Calculated properties

cubic Ta in Im-3m, nitrogen interstitial at an edge dislocation with Burgers vector b = 1/2⟨111⟩, b = 1/2⟨111⟩, ξ ∥ ⟨112⟩, (110) glide plane, defect repeated periodically every 8.0 Å along the line; GGA-PBEsol; nearest-neighbor distance of N at the dislocation core: 2.09 Å; Löwdin charge on N at the dislocation core: -0.59 e; core-centre distance of the minimum-energy site: 3.1 Å; percentage excess in Voronoi volume at its preferred site in the pristine core: 2.5 %
ZnS in F-43m, N on S's site at the Zn core of the 30° Shockley partial, Burgers vector 1/6⟨112⟩, line along ⟨110⟩, glide plane (111), core structure: glide set, unreconstructed, one defect per 15.2 Å of line; r²SCAN; shortest interatomic distance from N in the bulk crystal (charge state -1): 1.95 Å; Lowdin charge of N, bulk defect in charge state -1: -1.64 e
hexagonal SiC in P63mc, Si-site N at an a-type TED, 4H crystal, dislocation running along [0001], b = 1/3⟨11-20⟩, plane of glide (1-100), energetically preferred core of those found, line coverage of one defect per 10.1 Å; r²SCAN; shortest interatomic distance from N in the bulk crystal (charge state +1): 1.67 Å; Lowdin charge of N, bulk defect in charge state +1: 0.05 e